Computed values

Task: estimate the binary-encounter-Bethe (BEB) theory on Hartree-Fock orbitals with an ωB97M-V threshold result for gaseous MgCl(NHtBu) (name: (tert-butylamido)chloromagnesium) (remark: not checked against measurements).
Answer: electron-impact ionization rate coefficient (Maxwellian electrons, kT = 2 eV) 5.6e-16 m³/s, electron-impact ionization rate coefficient (Maxwellian electrons, kT = 3 eV) 4e-15 m³/s, electron-impact ionization rate coefficient (Maxwellian electrons, kT = 5 eV) 2.5e-14 m³/s and electron-impact ionization rate coefficient (Maxwellian electrons, kT = 10 eV) 1.3e-13 m³/s

Q: What does rev-vdW-DF2 give for the Langmuir–Hinshelwood step Al(CH3)(a) + H(a) → Al(a) + CH4(a) on the Al-terminated (110) face of Al3Ti (remark: a lower path, on which other bonds change too, may exist)?
A: The Al-C distance in the transition state (breaking bond) is 2.18 Å, the C-H distance in the transition state (forming bond) is 1.44 Å, the magnitude of the transition state's imaginary frequency (rigid slab) is 1358 cm-1, the net Bader charge on the adsorbate in the transition state is -0.19 e and the zero-point correction to the forward barrier is -0.03 eV.

Q: What does B2GP-PLYP-D3(BJ)//ωB97X-D3(BJ) give for dissociative electron ionisation of an isolated InH2Cl molecule giving neutral InHCl, H⁺ and 2 outgoing electrons (remark: not checked against measurements)?
A: The thermochemical threshold energy at 0 K is 16.40 eV.

Task: estimate the r²SCAN on r²SCAN+rVV10 geometries result for Fe in place of Al at the 180° domain wall on (11-20) in wurtzite AlN (the armchair inversion boundary, charge 0, one defect per 107 Å² of wall) (remark: not checked against measurements).
Answer: binding energy to the wall (positive if they attract) 0.006 eV and size of its energy difference between the two domains 0.000 eV

Task: estimate the RPBE result for WSi2 [I4/mmm] (C11b structure, in uniaxial strain normal to (001), lateral lattice held) (remark: not checked against measurements; in r2SCAN an instability sets in before the peak).
Answer: ideal strength in uniaxial strain (first peak of the true stress) 35.0 GPa and engineering tensile strain at the peak stress 16.3 %

Task: estimate the transition-state theory on r²SCAN+rVV10 result for the reaction Si-CH3 + CH3OH → Si-OCH3 + CH4 of one molecule with one Si-CH3 bond in hydrogenated a-SiCN containing 39 atom % H (Si36N22C28H54 supercell) (at one 1.86 Å bond picked for a low product, with the attacked Si bonded to 1 H, 2 N and 1 C, and the leaving C to 3 H and 1 Si at angles of 105°, 107° and 120° to the bond) (remark: not checked against measurements; the glass is a bond-switching model; no tunnelling or back reaction).
Answer: log10 of the prefactor in s⁻¹ (including the zero-point term, 900 °C) 12.7

Task: estimate the r²SCAN-D4//ωB97X-D3(BJ) result for dissociative electron ionisation of an isolated GeH3(SiH3) molecule giving neutral GeH2(SiH3), H⁺ and 2 outgoing electrons (remark: not checked against measurements).
Answer: thermochemical threshold energy at 0 K 16.96 eV

Task: estimate the r²SCAN+rVV10 result for butanethiol adsorbed on O-covered TiN(111) (1 ML O in the sites the next N layer would occupy), 1/3 of the O carrying H (0.93 nm² cell).
Answer: shortest distance from the molecule's S to the surface's H 2.12 Å and net Bader charge of the adsorbed molecule 0.08 e

Task: estimate the optB88-vdW//rev-vdW-DF2 result for N2O(ads) → NO(ads) + N(ads) on the Rh(111) surface (remark: the same calculation in rev-vdW-DF2 missed its lab check).
Answer: activation barrier from the adsorbed reactant 0.19 eV and energy of the transition state relative to the gas-phase reactant -0.38 eV

Task: estimate the ωB97X-D3(BJ) result for gaseous RuCp(SiH3)(CO)⁺ (doublet, cation of: carbonyl(cyclopentadienyl)(silyl)ruthenium).
Answer: Hirshfeld spin population on the silyl ligand 0.06 and Hirshfeld spin population on the carbonyl ligand 0.07

Task: estimate the r²SCAN+rVV10 result for the reaction Zn-O + H2O → Zn-OH + H-O of one molecule with one Zn-O bond in Zn2SiO4 in non-crystalline form (at one 2.07 Å bond picked as typical, with the attacked Zn bonded to 5 O, and the leaving O to 1 Si and 3 Zn at angles of 96°, 117° and 121° to the bond, at the transition state) (remark: a learned potential made the glass; other bonds change too; a higher saddle may lie on the way).
Answer: distance from the attacked Zn to the leaving O 2.71 Å, distance from the attacked Zn to the molecule's O 2.08 Å, distance from the molecule's O to the transferred H 1.22 Å and distance from the leaving O to the transferred H 1.15 Å

Task: estimate the transition-state theory on HSE06-D3(BJ)//r²SCAN+rVV10 result for the reaction O-H* + HfCl4 → O-HfCl3* + HCl at a full inhibitor layer of acetylacetone (enol) (bound by Hacac + OH* → C5H7O2* + H2O; 3.3 per nm²) on amorphous HfO2 surface bearing 6.7 OH groups per nm² (1.19 nm² cell, gas at 10 Pa) (remark: not checked against measurements; from a constrained structure, not a true saddle; one patch of a glass that a learned potential made; the top may be a constrained point on the way into the layer; with estimated vibrations).
Answer: log10 of the net rate per site in s⁻¹, ignoring competing reactions (150 °C) -0.6, log10 of the net rate per site in s⁻¹, ignoring competing reactions (250 °C) -0.8 and log10 of the net rate per site in s⁻¹, ignoring competing reactions (350 °C) -0.9

Task: estimate the r²SCAN result for an O atom (bonded to 1 In, 1 Ga and 1 Zn; 3.68 Å from the defect) at an O vacancy (charge 0; the missing O was bonded to 1 In, 1 Ga and 1 Zn; nearest metals In at 1.7 Å, Zn at 2.0 Å, Ga at 2.1 Å, Zn at 2.8 Å and Ga at 3.1 Å) in amorphous InGaZnO4 (cooled at 3 K/ps) (remark: not checked against measurements; a learned potential made the glass; it may ionize in a larger cell; with the core hole its sign may differ).
Answer: initial-state O 1s binding-energy shift (relative to its element's mean in the defect-free film) -0.04 eV and initial-state O 1s binding-energy shift (relative to the same atom without the defect) -0.07 eV

Q: What does DD-PBE0 on HSE06 geometries give for a native O interstitial complexed with an Al-for-Ga substitution in beta-gallium(III) oxide [C2/m] (charge +1, spin 1/2, on the Ga site with 6 O at a mean 2.00 Å, about C1 symmetry, nucleus: Ga with 4 O at 1.79 to 2.06 Å, 2.41 Å from the atom with the most spin)?
A: The quadrupole coupling eQVzz/h of ⁶⁹Ga is 78.1 MHz and the net spin on the atom (in its Voronoi cell) is -0.002 electrons.

Task: estimate the LAK ΔSCF on r²SCAN geometries result for an O atom (neighbours Ga at 2.03 Å (which has 5 O), In at 2.03 Å (4 O), In at 2.14 Å (5 O), In at 2.39 Å (7 O); 2.75 Å from the defect) at an O vacancy (charge +2; the missing O was bonded to 3 In and 1 Zn; nearest metals In at 2.4 Å, Zn at 2.5 Å, In at 2.6 Å, In at 2.6 Å and In at 3.4 Å) in amorphous In-Ga-Zn-O (In:Ga:Zn = 2:1:1) (remark: not checked against measurements; a learned potential made the glass; without the cell's charged background, about 0.2 eV higher per unit of positive charge).
Answer: core-level O 1s binding-energy shift (relative to its element's mean in the defect-free film) 0.39 eV

Task: estimate the HSE06 on r²SCAN+rVV10 geometries result for antipolar orthorhombic Pbca ZrO2 with a barium cation fraction of 3.12% and a compensating oxygen-vacancy concentration of 1.56% of O sites (clamped to the polar phase's (111) plane at +1% biaxial strain, in its own lowest orientation, one quasi-random Zr31BaO63 cell) (remark: not checked against measurements).
Answer: calculated band gap (counting any defect levels) 5.3 eV